Simulation summary

BaTe2 in No. 140, (001) plane strained biaxially by -1%; PET-OMAD-S (machine-learned potential); wavenumber of the lowest-lying optical phonon at the Brillouin zone centre (negative if imaginary) -38.70 cm^-1
HfNF in F-43m; PBE+U; wavenumber of the lowest-lying optical phonon at the Brillouin zone centre (negative if imaginary) 266.9 cm^-1
Au2AgSn3 in No. 167; SevenNet-0 (machine-learned potential); wavenumber of the lowest-lying optical phonon at the Brillouin zone centre (negative if imaginary) 12.58 cm^-1
hcp Ru, (0001) plane strained biaxially by +1.5%; r2SCAN; wavenumber of the lowest-lying optical phonon at the Brillouin zone centre (negative if imaginary) 191.3 cm^-1
Al4PN3 in P-43m; r²SCAN+SOC; wavenumber of the lowest-lying optical phonon at the Brillouin zone centre (negative if imaginary) 254.6 cm^-1
AlB4N5 in No. 160; PBEsol; wavenumber of the lowest-lying optical phonon at the Brillouin zone centre (negative if imaginary) 173.5 cm^-1
CaF2 in No. 225; PBEsol; wavenumber of the lowest-lying optical phonon at the Brillouin zone centre (negative if imaginary) 251.0 cm^-1; mean electronic dielectric constant ε_∞ 2.318; long-wavelength index of refraction (isotropic average) 1.522; Δn (n_e − n_o) 0.000 [observed: electronic permittivity 2.04, refractive index 1.434 (fluorspar, at 589 nm); CaF2 (Fm-3m): size of the birefringence 0.0025 (evaporated film, from columnar microstructure, optic axis normal to film)]
InS in No. 140; r2SCAN; wavenumber of the lowest-lying optical phonon at the Brillouin zone centre (negative if imaginary) -50.75 cm^-1
cubic perovskite CsCaCl3 in No. 221, (110)-plane biaxial strain: +3%, cell clamped out of plane; PET-MAD-S 1.6+D3(BJ) (machine-learned potential); wavenumber of the lowest-lying optical phonon at the Brillouin zone centre (negative if imaginary) 38.23 cm^-1
Al3As2Sb in No. 156; PBE; wavenumber of the lowest-lying optical phonon at the Brillouin zone centre (negative if imaginary) 53.22 cm^-1
YLuAl2O6 in I-42m, at 15 GPa; PET-OMat-S (machine-learned potential); wavenumber of the lowest-lying optical phonon at the Brillouin zone centre (negative if imaginary) -188.8 cm^-1
MnP-type NiSi, uniaxial [001] strain of +2.4%; GFN1-xTB (tight binding) (remark: doubtful: it relaxed to a cell whose proportions differ from the given one's by over 8%); wavenumber of the lowest-lying optical phonon at the Brillouin zone centre (negative if imaginary) 71.14 cm^-1